First-principles data

| crystal | theory | remark | standard deviation over sites at the top of the valence band of the effective correlation energy U [eV] |
|---|---|---|---|
| self-trapped holes (a peroxide at charge +2) in amorphous In-Ga-Zn oxide (In:Ga:Zn = 2:1:3) | HSE06 (relaxed in HSE06) | a learned potential made the glass; not checked against measurements, and a related check on crystals missed | 0.27 |